DFT results

Ti3TaSi2Ge2 (Pmm2), neutral silicon vacancy (site 2 of 2), 32-atom cell, from the pure elements by vdW-DF2 (remark: doubtful: it includes the strain energy of another functional's geometry) → ΔE_f 0.85 eV
ordered InGaS1.5Se1.5 (R3), neutral copper interstitial, 40-atom cell, from the pure elements by DFT (PBEsol) (remark: doubtful) → ΔE_f 0.49 eV